First-principles data

1. FeSi-type RuSi (space group P213), +3% uniaxial strain along [111], other dimensions held: DFT (PBE) (remark: without LO-TO splitting) highest phonon wavenumber at q = 0 (without LO–TO splitting) 426 cm-1
2. HMoTi (space group Cm, no. 8): PET-OMat-S (machine-learned potential) (remark: without LO-TO splitting) highest phonon wavenumber at q = 0 (without LO–TO splitting) 1770 cm-1